## amorphous In-Ga-O with In:Ga = 1:5, Ga atom (bonded to 5 O; 3.82 Å from the defect) at an O vacancy holding one H (charge +1; as H on metal; the missing O was bonded to 3 Ga; nearest metals Ga at 1.9 Å, Ga at 2.1 Å, Ga at 2.4 Å, Ga at 3.4 Å and Ga at 3.6 Å)
r2SCAN results
remark: such values missed their lab check; a learned potential made the glass; includes a lasting rearrangement of the glass
⁷¹Ga NMR quadrupolar coupling parameter C_Q: 11.6 MHz
EFG asymmetry parameter η: 0.45

## amorphous Ga-Zn-O with Ga:Zn = 2:1, Ga atom (bonded to 4 O; 2.95 Å from the defect) at an O vacancy holding two H (charge +2; as one H on metal and a hydroxyl; the missing O was bonded to 2 Ga and 1 Zn; nearest metals Zn at 1.7 Å, Ga at 1.8 Å, Ga at 3.1 Å, Ga at 3.3 Å and Ga at 3.3 Å)
LAK on r2SCAN geometries results
remark: such values missed their lab check; a learned potential made the glass; includes a lasting rearrangement of the glass
⁷¹Ga NMR quadrupolar coupling parameter C_Q: -18.4 MHz

## amorphous Ga-Zn-O with Ga:Zn = 5:1, Ga atom (bonded to 4 O; 2.62 Å from the defect) at interstitial H (charge -1; as H on metal; nearest metals Ga at 1.5 Å, Ga at 2.4 Å, Ga at 2.6 Å, Ga at 3.0 Å and Ga at 3.1 Å)
HSE06 on r2SCAN geometries results
remark: such values missed their lab check; a learned potential made the glass; usually not the lowest form at this charge
⁷¹Ga NMR quadrupolar coupling parameter C_Q: 11.3 MHz

## amorphous Ga2O3, Ga atom (bonded to 4 O; 3.07 Å from the defect) at an O vacancy (charge +2; the missing O was bonded to 3 Ga; nearest metals Ga at 2.3 Å, Ga at 2.3 Å, Ga at 2.5 Å, Ga at 3.1 Å and Ga at 3.1 Å)
r2SCAN results
remark: such values missed their lab check; a learned potential made the glass
⁷¹Ga NMR quadrupolar coupling parameter C_Q: -27.2 MHz
EFG asymmetry parameter η: 0.87

## amorphous In-Ga-O with In:Ga = 1:2, Ga atom (bonded to 4 O; to 5 O without the defect; 2.03 Å from the defect) at an O vacancy (charge +2; the missing O was bonded to 1 In and 2 Ga; nearest metals Ga at 2.0 Å, Ga at 2.1 Å, In at 2.2 Å, Ga at 3.3 Å and Ga at 3.5 Å)
r2SCAN results
remark: such values missed their lab check; a learned potential made the glass
⁷¹Ga NMR quadrupolar coupling parameter C_Q: -11.1 MHz
EFG asymmetry parameter η: 0.19

## amorphous 1:4:1 indium-gallium-zinc oxide, Ga atom (bonded to 5 O at 1.89 to 2.05 Å), melt-quench model no. 7, without defects
r2SCAN with semicore states results
remark: such values missed their lab check; a learned potential made the glass
⁷¹Ga NMR quadrupolar coupling parameter C_Q: 17.3 MHz

## amorphous Ga-Zn oxide (Ga:Zn = 1:1), Ga atom (bonded to 4 O; 3.65 Å from the defect) at interstitial H (charge +1; as a hydroxyl; nearest metals Zn at 2.3 Å, Zn at 2.4 Å, Zn at 2.4 Å, Zn at 2.6 Å and Ga at 3.6 Å)
LAK on r2SCAN geometries results
remark: such values missed their lab check; a learned potential made the glass
⁷¹Ga NMR quadrupolar coupling parameter C_Q: 16.9 MHz